Calculated properties

compound, space group, method, result
YNi2Te3, P21/m, r²SCAN, field gradient Vzz (Y) -4.39 ×10²¹ V/m²; field gradient's asymmetry (Y) 0.68
intermetallic Y4Ir3Ag, "R-3m, no. 166", r²SCAN, field gradient Vzz (Ag) -0.62 ×10²¹ V/m²; field gradient's asymmetry (Ag) 0.00
rubidium lead gallium fluoride (RbPbGaF6), "P312, no. 149", r²SCAN, field gradient Vzz (Ga) 0.74 ×10²¹ V/m²; field gradient's asymmetry (Ga) 0.00; quadrupole coupling size (Ga) 3.04 MHz; highest NQR line (Ga) 1.52 MHz; field gradient Vzz (F) 8.07 ×10²¹ V/m²; field gradient's asymmetry (F) 0.41
silver bismuth indium selenide (AgBiIn4Se8), "R3m, no. 160", r2SCAN+rVV10, field gradient Vzz (Ag) -2.66 ×10²¹ V/m²; field gradient's asymmetry (Ag) 0.00; field gradient Vzz (Bi) -5.97 ×10²¹ V/m²; field gradient's asymmetry (Bi) 0.00; quadrupole coupling size (Bi) 61.0 MHz; highest NQR line (Bi) 10.2 MHz
Ba3LaScS6, R-3c, r2SCAN+rVV10, field gradient Vzz (Ba) 5.49 ×10²¹ V/m²; field gradient's asymmetry (Ba) 0.39; quadrupole coupling size (Ba) 31.3 MHz; highest NQR line (Ba) 16.1 MHz; field gradient Vzz (La) -19.3 ×10²¹ V/m²; field gradient's asymmetry (La) 0.00
LiMo2SbO8, "C2/c, no. 15", r²SCAN, field gradient Vzz (Li) -0.048 ×10²¹ V/m²; field gradient's asymmetry (Li) 0.64; quadrupole coupling size (Li) 0.047 MHz; highest NQR line (Li) 0.025 MHz; field gradient Vzz (Mo) -10.4 ×10²¹ V/m²; field gradient's asymmetry (Mo) 0.54
yttrium palladium aluminum germanide (Y3PdAl3Ge2), "P-62m, no. 189", r²SCAN, field gradient Vzz (Y) -0.92 ×10²¹ V/m²; field gradient's asymmetry (Y) 0.55; field gradient Vzz (Pd) -0.33 ×10²¹ V/m²; field gradient's asymmetry (Pd) 0.00; quadrupole coupling size (Pd) 5.26 MHz; highest NQR line (Pd) 1.58 MHz
yttrium indium telluride (Y3InTe), "P2_1/m, no. 11", r2SCAN+rVV10, field gradient Vzz (In) -12.7 ×10²¹ V/m²; field gradient's asymmetry (In) 0.88; quadrupole coupling size (In) 237 MHz; highest NQR line (In) 36.9 MHz; field gradient Vzz (Te) 6.81 ×10²¹ V/m²; field gradient's asymmetry (Te) 0.61